DFT results

| crystal | symmetry | case | method | remark | result |
|---|---|---|---|---|---|
| tetragonal scandium dioxide | P42/mnm | - | HISS | - | D(E) averaged from about 0.2 eV below to about 0.2 eV above EF 0.807 states/eV per atom; energy per atom referenced to the C2/m structure 811.2 meV per atom |
| tetragonal SrMg2Hg2 | I4/mmm | (100)-plane biaxial strain: +2.4% | r2SCAN+D4 | doubtful: the k-mesh, or the interpolation on it, may be too coarse | D(E) averaged from about 0.2 eV below to about 0.2 eV above EF 0.531 states/eV per atom |